Calculated properties

OH adsorbed on bare α-MoO3(010), coverage 0.77 per nm², intact; r²SCAN+rVV10; shortest adsorbate-surface O(ads)···Mo(surf) contact (non-bonded): 3.41 Å; largest O-H bond length change upon adsorption: 0.001 Å